Simulation summary

Compound & Case & Functional & Distance between the O-W neighbours that the load stretches most (at 0% strain) [Å] & Largest inscribed sphere radius at 0% strain, with atoms treated as points [Å] & Largest inscribed sphere radius at 9% strain, with atoms treated as points [Å] & Largest lateral slip between neighbouring atoms (at 9% strain) [Å] \\
\hline
Σ = 3 (111) symmetric tilt boundary about [1-10] in bcc tungsten decorated with interstitial oxygen & one O atom per 0.17 nm² of boundary, pulled along its normal at 0 K with the lateral lattice held, 30-site bicrystal 4.5 Å across at its narrowest with boundaries 14 Å apart, strain counted from the clean bicrystal's length & r²SCAN & 2.24 & 1.9 & 2.5 & 1.4 \\